Q: What does RPBE//rev-vdW-DF2 give for atomic F adsorbed on Mo(321) precovered with 23.4 B per nm² (1.11 nm² cell) (remark: the same calculation in rev-vdW-DF2 missed its lab check on clean surfaces; the surface itself rearranges; the layer rearranges into a lower form than its reference)?
A: The energy of adsorption (negative = exothermic) is -4.52 eV and the ΔΔE_ads vs. clean surface (positive = weaker binding) is 0.84 eV.

Task: estimate the RPBE-D3//r²SCAN+rVV10 result for atomic Cl adsorbed on β-Si3N4(10-10) carrying NH2 (4.5 per nm²) and NH (4.5 per nm²) (coverage 0.76 per nm²) (remark: not checked against measurements).
Answer: adsorption energy, defined as E(adsorbate/surface) − E(surface) − E(free adsorbate) -1.82 eV and E_ads (vs. ½ Cl2) -0.53 eV

Q: What does rev-vdW-DF2//r²SCAN+rVV10 give for TiBr4 adsorbed on Si(100)-(2×1), with one OH and one H on each dimer, and every OH on the same side of the row (coverage 0.85 per nm², intact) (remark: not checked against measurements)?
A: The adsorption energy, defined as E(adsorbate/surface) − E(surface) − E(free adsorbate) is -0.74 eV.

Q: What does rev-vdW-DF2//r²SCAN+rVV10 give for SiH3(NMe2) adsorbed on hydroxylated monoclinic HfO2(-111), with 2.3 terminal OH, 2.3 bridging OH and 2.3 H2O per nm² (coverage 0.76 per nm², intact) (remark: not checked against measurements)?
A: The adsorption energy, defined as E(adsorbate/surface) − E(surface) − E(free adsorbate) is -0.61 eV.

Q: What does rev-vdW-DF2//r²SCAN+rVV10 give for adsorption system of HCl on hydroxylated Al2O3(0001) (α phase), 15.3 bridging OH nm^-2 (coverage 0.73 per nm², intact) (remark: not checked against measurements; at best metastable, as a reacted form is lower in r2SCAN+rVV10)?
A: The adsorption energy, defined as E(adsorbate/surface) − E(surface) − E(free adsorbate) is -0.45 eV.

Task: estimate the ωB97M-V//r²SCAN+rVV10 result for CO on F-terminated wurtzite ZnO(10-10), 11.9 F per nm² (coverage 0.75 per nm², intact) (remark: not checked against measurements; the surface is metastable, as it has a lower form; a bond of the surface opens).
Answer: adsorption energy, defined as E(adsorbate/surface) − E(surface) − E(free adsorbate) -0.07 eV

Task: estimate the rev-vdW-DF2 result for SiH2F2(ads) on NiSi(111) with Ni/Si termination (remark: this method missed its lab check).
Answer: energy of adsorption (negative = exothermic) -0.27 eV and formation energy relative to HF(g), SiH4(g) and H2(g) -2.74 eV

Task: estimate the RPBE result for H2 adsorbed on the clean Rh(111) surface (coverage 1.01 per nm², intact) (remark: the same calculation in r2SCAN+rVV10 missed its lab check; partly dissociated, with a bond stretched by over 18%; at best metastable, as a reacted form is lower in r2SCAN+rVV10).
Answer: adsorption energy, defined as E(adsorbate/surface) − E(surface) − E(free adsorbate) -0.25 eV

Task: estimate the r²SCAN+rVV10 result for SiH3(NiPr2) adsorbed on bare cubic TaN(100), distorted (coverage 0.65 per nm², intact) (remark: this method missed its lab check; the thin slab distorts; the surface is metastable, as it has a lower form; at best metastable, as a reacted form is lower in r2SCAN+rVV10).
Answer: adsorption energy, defined as E(adsorbate/surface) − E(surface) − E(free adsorbate) -2.01 eV

Q: What does ωB97M-V//r²SCAN+rVV10 give for SiMe3(OH) adsorbed on α-quartz SiO2(0001) with 9.7 geminal silanols per nm² (coverage 0.70 per nm², intact) (remark: the same calculation in r2SCAN+rVV10 missed its lab check)?
A: The adsorption energy, defined as E(adsorbate/surface) − E(surface) − E(free adsorbate) is -0.69 eV.

Q: What does optB88-vdW//rev-vdW-DF2 give for NH3 adsorbed on Ru(0001) precovered with 2.0 tmm per nm² (1.02 nm² cell, tmm: trimethylenemethane) (remark: the same calculation in rev-vdW-DF2 missed its lab check on clean surfaces)?
A: The energy of adsorption (negative = exothermic) is -0.88 eV and the ΔΔE_ads vs. clean surface (positive = weaker binding) is 0.29 eV.

Q: What does RPBE-D3//r²SCAN+rVV10 give for CoCp2 adsorbed on bare rutile SnO2(110) (coverage 0.78 per nm², intact) (remark: not checked against measurements; a self-trapped state could be lower; the gap nearly closes, so it's sensitive to the cell and method; depends on the slab's thickness)?
A: The adsorption energy, defined as E(adsorbate/surface) − E(surface) − E(free adsorbate) is -2.40 eV.

Q: What does RPBE-D3//r²SCAN+rVV10 give for AlEt3 adsorbed on bare monoclinic ZrO2(-111) (coverage 0.75 per nm², intact) (remark: not checked against measurements; counts from the monomer, though the vapour can be largely dimers)?
A: The adsorption energy, defined as E(adsorbate/surface) − E(surface) − E(free adsorbate) is -2.16 eV.

Task: estimate the RPBE//rev-vdW-DF2 result for SiCl3CH2CHCH2 adsorbate on CoSi2(111), Si-terminated (remark: the same calculation in rev-vdW-DF2 missed its lab check).
Answer: energy of adsorption (negative = exothermic) 0.63 eV and energy of formation from CH4(g), SiH4(g), HCl(g) and H2(g) 1.76 eV

Q: What does HSE06-D3//r²SCAN+rVV10 give for Cl2 adsorbed on a freestanding MoS2 monolayer with one S vacancy per 16 top-layer S sites (coverage 0.72 per nm², intact) (remark: not checked against measurements; at best metastable, as a reacted form is lower in r2SCAN+rVV10)?
A: The adsorption energy, defined as E(adsorbate/surface) − E(surface) − E(free adsorbate) is -0.30 eV.

Task: estimate the rev-vdW-DF2 result for Rh(acac)3 adsorbed on Si-terminated MnP-type RhSi(011) (axes b < a < c) (acac: acetylacetonate) (remark: this method missed its lab check).
Answer: energy of adsorption (negative = exothermic) -1.70 eV and formation energy referenced to solid Rh and gas-phase CH4, H2O and H2 15.02 eV

Task: estimate the optB88-vdW//rev-vdW-DF2 result for SiBr2I2 adsorbate on Mo3Si(110), Si-terminated (remark: the same calculation in rev-vdW-DF2 missed its lab check).
Answer: energy of adsorption (negative = exothermic) -2.35 eV and energy of formation from HBr(g), SiH4(g), HI(g) and H2(g) -5.25 eV

Task: estimate the rev-vdW-DF2 result for AlH(N(CH3)2)2(ads) on RhAl(110) with Al/Rh surface termination (remark: this method missed its lab check).
Answer: energy of adsorption (negative = exothermic) -3.35 eV and formation energy referenced to solid Al and gas-phase CH4, NH3 and H2 0.30 eV

Q: What does optB88-vdW//rev-vdW-DF2 give for the c-C5H6 adsorbate on the (111) facet of Pt (remark: the same calculation in rev-vdW-DF2 missed its lab check)?
A: The energy of adsorption (negative = exothermic) is -2.25 eV and the E_f (vs. CH4(g), H2(g)) is 3.72 eV.

Task: estimate the vdW-DF2 result for NEt3 adsorbed on TiN(111), with a full layer of NH in the places of the next N (coverage 1.08 per nm², intact) (remark: not checked against measurements; an idealized termination).
Answer: adsorption energy, defined as E(adsorbate/surface) − E(surface) − E(free adsorbate) -0.51 eV

Q: What does r²SCAN+rVV10//rev-vdW-DF2 give for Ru(C6H6)(chd) adsorbed on Al-terminated RuAl(100) (chd: 1,3-cyclohexadiene) (remark: the same calculation in rev-vdW-DF2 missed its lab check)?
A: The energy of adsorption (negative = exothermic) is -0.68 eV and the formation energy relative to Ru(s), CH4(g) and H2(g) is 14.74 eV.

Q: What does rev-vdW-DF2 give for SiF4 adsorbed on Si-terminated NbSi2(10-12) (remark: this method missed its lab check)?
A: The energy of adsorption (negative = exothermic) is -0.22 eV and the formation energy relative to HF(g), SiH4(g) and H2(g) is -5.38 eV.

Q: What does ωB97M-V//r²SCAN+rVV10 give for HCOOH adsorbate on the (110) face of chlorinated rutile TiO2, 2.6 terminal Cl/nm² and 2.6 bridging Cl/nm² (coverage 0.87 per nm², intact) (remark: not checked against measurements; depends on the slab's thickness)?
A: The adsorption energy, defined as E(adsorbate/surface) − E(surface) − E(free adsorbate) is -1.46 eV.

Task: estimate the r²SCAN+rVV10 result for propane adsorbed on bare Cu(111) (coverage 1.14 per nm², intact) (remark: this method missed its lab check).
Answer: adsorption energy, defined as E(adsorbate/surface) − E(surface) − E(free adsorbate) -0.40 eV